Task: estimate the r2SCAN+rVV10 result for orthorhombic UBiLiS4 (Imma).
Answer: electron effective mass along [001] 4.7 mₑ, electron m* (∥ a) 5.0 mₑ and electron m* (∥ b) 9.0 mₑ

Task: estimate the r2SCAN+rVV10 result for K6OBr2Cl2 (C2/m).
Answer: electron m* (∥ b) 0.53 mₑ, effective electron mass at 9° to the a direction 0.58 mₑ and electron effective mass at 9° from the normal to the ab plane 0.63 mₑ

Q: What does r2SCAN+U give for hematophanite-type Fe3Pb4O8Br?
A: The electron effective mass in the ab plane is 1.4 mₑ and the electron effective mass along [001] is 7.2 mₑ.

Task: estimate the r2SCAN meta-GGA result for orthorhombic CdSHCl (Pmn21).
Answer: electron m* (∥ a) 0.29 mₑ, electron m* (∥ b) 0.31 mₑ and electron effective mass along [001] 0.40 mₑ

Q: What does r2SCAN meta-GGA give for monoclinic PaTlSiO5 (C2/c)?
A: The electron eff. mass (17° off the (100) normal) is 18 mₑ.

Task: estimate the r2SCAN+U result for tetragonal Ti3CoLa2O10 (I-4m2).
Answer: electron effective mass in the ab plane 0.46 mₑ

Task: estimate the r2SCAN+rVV10 result for trigonal TcAgKCl6 (P-31c).
Answer: electron effective mass in the ab plane 7.3 mₑ and electron effective mass along [001] 32 mₑ

Q: What does r2SCAN meta-GGA give for monoclinic Pa2CrZnO8 (C2/m)?
A: The electron m* (∥ a) is 4.7 mₑ and the electron m* (∥ b) is 22 mₑ.